Computed values

Calculations on Zn<sub>2</sub>Cu<sub>2</sub>LaCa<sub>2</sub>Si<sub>4</sub> (space group Immm, No. 71) with r²SCAN yield a σ<sub>abs</sub>/V for a small spherical nanoparticle in water at λ = 400–700 nm of 12 μm²/μm³ and a σ<sub>abs</sub>/V for a small spherical nanoparticle in water at λ = 700–1350 nm of 7.4 μm²/μm³.
Calculations on AcTl<sub>3</sub>As<sub>2</sub>O<sub>6</sub> (space group P-3m1, No. 164) with HSE yield a calculated bandgap energy of 3.66 eV.
With r²SCAN, we obtain for AlNbTa<sub>6</sub> (space group Cmmm, No. 65) a L* of 81, a CIELAB a* (+ red, − green) of 0.00, a CIELAB b* of 8 and a CIELAB chroma C* of 8.
Calculations on InMnTlBr<sub>6</sub> (space group P-31c, No. 163) with r2SCAN+U+rVV10 yield a magnitude of e²qQ/h at the Br site of 156 MHz and a highest zero-field quadrupole resonance frequency of the Br nuclei of 88.5 MHz.
Calculations on YAgGa (space group Imm2) with r²SCAN yield an unscreened Drude plasma frequency ħω_p of 3.51 eV, a lowest bare plasma energy over all polarisations of 3.13 eV, a lowest plasmon energy of 12.85 eV, a LSPR quality factor −ε′/ε″ (λ = 633 nm) of 0.26, a solar energy absorption of an opaque layer of 44 % and a VLT (10 nm film) of 32 %.
With r²SCAN, we obtain for AlPtHf<sub>4</sub> (space group I422, No. 97) an unscreened Drude plasma frequency ħω_p of 2.83 eV, a lowest bare plasma energy over all polarisations of 1.94 eV, a lowest plasmon energy of 7.25 eV, a LSPR quality factor −ε′/ε″ (λ = 633 nm) of 0.48, a solar energy absorption of an opaque layer of 37 % and a VLT (10 nm film) of 29 %.
Calculations on Y<sub>4</sub>GeSb<sub>2</sub>Te (space group P2/m, No. 10) with r2SCAN+rVV10 yield a ⟨q<sub>Bader</sub>⟩(Y) of 1.73 e, a ⟨q<sub>Bader</sub>⟩(Ge) of -2.01 e, a ⟨q<sub>Bader</sub>⟩(Sb) of -1.73 e and a ⟨q<sub>Bader</sub>⟩(Te) of -1.43 e.
Calculations on KPuBr6 (space group R-3) with r2SCAN+rVV10 yield a heat of formation of -1.43 eV per atom.